According to RPBE//rev-vdW-DF2, the reaction HCOOH* → HCOO* + H* on Ru(0001) precovered with 1.9 (EtCp) per nm² (1.59 nm² cell) has an activation energy from the adsorbed reactant of 0.22 eV and an Ea of the reverse step, with the products adsorbed apart as the reference of 1.20 eV. At the r2SCAN+rVV10//rev-vdW-DF2 level, BHOC(CF3)(CHC(CF3)(O))* → BOC(CF3)(CHC(CF3)(O))* + H* on Rh(111) (remark: the same calculation in rev-vdW-DF2 missed its lab check; the slab's lower magnetic state isn't used) shows an activation energy from the adsorbed reactant of 0.03 eV. At the r2SCAN+rVV10//rev-vdW-DF2 level, the dissociation of adsorbed CoHCl into adsorbed CoCl and H on Co(0001) (remark: the same calculation in rev-vdW-DF2 missed its lab check) shows an activation energy from the adsorbed reactant of 0.06 eV. At the optB88-vdW//rev-vdW-DF2 level, chlorine transfer from adsorbed SiClF2 to the Si-terminated (10-11) surface of hexagonal MoSi2 to form adsorbed SiF2 (remark: the same calculation in rev-vdW-DF2 missed its lab check; the saddle has no imaginary mode on a rigid slab) shows an activation energy from the adsorbed reactant of 0.12 eV. At the optB88-vdW//rev-vdW-DF2 level, F loss from TaF2* to give TaF* and F* on the N-terminated (10-11) facet of epsilon-TaN (remark: the same calculation in rev-vdW-DF2 missed its lab check) shows an activation energy from the adsorbed reactant of 0.64 eV. At the optB88-vdW//rev-vdW-DF2 level, Cl–H bond scission in adsorbed HCl to give adatoms on oxygen-precovered Ir(111) (5.8 O atoms/nm²) (surface cell area 1.03 nm²) (remark: the same calculation in rev-vdW-DF2 missed its lab check on clean surfaces' barriers; an adsorbed state may be short-lived) shows an activation energy from the adsorbed reactant of 0.22 eV. According to optB88-vdW//rev-vdW-DF2, the dissociation of adsorbed CHCHCHCHCC into adsorbed CCHCHCHCC and H on Cu(111) (remark: the same calculation in rev-vdW-DF2 missed its lab check) has an activation energy from the adsorbed reactant of 0.89 eV. At the optB88-vdW//rev-vdW-DF2 level, the reaction MoO2(acac)2* → MoO(acac)2* + O* on Mo(321) (acac: acetylacetonate) (remark: the same calculation in rev-vdW-DF2 missed its lab check; the barrier may be far too high, as the path may not begin at the reactant's lowest pose) shows an activation energy from the adsorbed reactant of 1.37 eV and an ETS − E(gas-phase reactant) of -5.17 eV.